DFT results

bare monoclinic HfO2(-111), F atom (bonded to Hf of the surface) of reacted XeF2 (split into Xe (on Hf) and 2 × F (on Hf)), coverage 0.76 per nm² | r²SCAN on r²SCAN+rVV10 geometries (remark: other products may be lower) | ground-state QTAIM charge of F: -0.68 e | atoms-in-molecules (AIM) charge on F with the core vacancy present and its charge counted: 0.04 e | extra electrons in the adsorbate's Bader volumes with the core hole relative to the ground state (overestimate of charge transfer): 0.28
amorphous Al2O3 with 7.2 OH per nm², F atom (in a molecule with no bond to the surface; bonded to C; one of 3 alike) of intact adsorbed CF3COOH, coverage 0.90 per nm² | r²SCAN on r²SCAN+rVV10 geometries (remark: one small patch, and a learned potential made the glass; the surface is metastable, as it has a lower form; at best metastable, as a reacted form is lower) | ground-state QTAIM charge of F: -0.66 e | atoms-in-molecules (AIM) charge on F with the core vacancy present and its charge counted: 0.07 e | extra electrons in the adsorbate's Bader volumes with the core hole relative to the ground state (overestimate of charge transfer): 0.07 | CLS_max − CLS_min for F 1s over like atoms (initial state): 0.10 eV
(101) surface of α-cristobalite SiO2 with Si-CH3 groups at a coverage of 4.9 nm⁻², F atom (in C4F6; bonded to C; F-C 1.31 Å; one of 3 alike) of reacted hexafluorobutadiene (turned into C5H3F6 (with CH3 from the slab, on Si)), coverage 0.61 per nm² | r²SCAN on r²SCAN+rVV10 geometries (remark: other products may be lower) | ground-state QTAIM charge of F: -0.66 e | atoms-in-molecules (AIM) charge on F with the core vacancy present and its charge counted: 0.07 e | extra electrons in the adsorbate's Bader volumes with the core hole relative to the ground state (overestimate of charge transfer): 0.14 | CLS_max − CLS_min for F 1s over like atoms (initial state): 0.55 eV